reaction Al(CH3)2Cl(g) + Si2Cl6(g) → Al(SiCl3)(CH3)2(g) + SiCl4(g) / ωB97X-D3(BJ) / Al-Si bond length in the first product (bond formed by the reaction) 2.44 Å / Al–Si Mayer bond order in the first product (new bond) 0.79 / Al Hirshfeld charge (first product) 0.52 e / new Si–Cl bond length in the second product 2.02 Å / Mayer bond order (MBO) of the newly formed Si–Cl bond in the second product 1.25 / Hirshfeld (stockholder) charge on the second product's Si atom 0.34 e